First-principles data

- S impurity at the coincidence-matched Cu(111)/Ta(110) (bcc) heterointerface, one solute per 0.78 nm² of interface, lattice-matched at 14:10 surface cells with a 10.2° twist, mismatch strain of 3.1% and -2.7% taken up by Ta: r2SCAN (remark: not checked against measurements; an idealized interface, with no sites tried inside the Ta) minimum segregation energy over all sites, relative to a substitutional site in bulk Cu (negative if bound) -1.47 eV
- Sn atom at the Cu/Ta$_{2}$N coincidence interface with Cu(111) parallel to Ta-terminated trigonal Ta$_{2}$N(0001), Cu-site substitutional solute 3.2 Å off the interface plane, 1 solute per 0.72 nm², 13:9 surface-cell ratio, 13.9° in-plane rotation, Ta$_{2}$N under -1.2% and -1.2% strain: r2SCAN (remark: not checked against measurements; an idealized interface, with no sites tried inside the Ta2N) solute segregation energy, referenced to a substitutional site in bulk Cu (negative values favour segregation) -0.12 eV